Calculated properties

## ordered Sc0.5In0.5N (Pmmn), uniaxial [001] strain of -3%, laterally clamped
HSE06 results
calculated direct band gap: 3.474 eV

## Cd2SrTeO6 (R-3)
HSE06 results
calculated direct band gap: 3.349 eV
Voigt–Reuss–Hill shear modulus: 61.36 GPa
Young's modulus (Voigt–Reuss–Hill average): 157.4 GPa
elastic tensor component C11: 222.5 GPa
elastic tensor component C12: 91.45 GPa
elastic tensor component C13: 68.37 GPa

## Hg2LiBSe4 (I-4)
SOGGA11-X results
calculated direct band gap: 3.213 eV

## LuBaO6I (P312), (0001) in-plane biaxial strain of +3%, no out-of-plane cell relaxation
TASK results
calculated direct band gap: 3.712 eV